Simulation summary

[r2SCAN+rVV10] ZrRb4Te4 (P42/nmc): bulk modulus = 15 GPa
[r2SCAN meta-GGA] Fe4CoZnO8 (R3m): bulk modulus = 189 GPa
[r2SCAN meta-GGA] Ga7Li3 (R-3m): bulk modulus = 49 GPa
[r2SCAN meta-GGA] Zn7MgO8 (P3m1): bulk modulus = 147 GPa
[r2SCAN+rVV10] CuBaAs2 (Cmcm): bulk modulus = 66 GPa
[r2SCAN+rVV10] CdMg4Se5 (Cmc21): bulk modulus = 51 GPa
[r2SCAN+rVV10] Sn3RhSr3 (C2/m): bulk modulus = 47 GPa
[r2SCAN+rVV10] Ba4As3 (I-43d): bulk modulus = 35 GPa
[r2SCAN meta-GGA] Pd2CaAs2 (I4/mmm): bulk modulus = 98 GPa
[r2SCAN meta-GGA] AlZr3 (Pm-3m): bulk modulus = 102 GPa
[r2SCAN+rVV10] K3NaW2O8 (C2/c): bulk modulus = 33 GPa
[r2SCAN+rVV10] Co5Fe4 (I4/mmm): bulk modulus = 208 GPa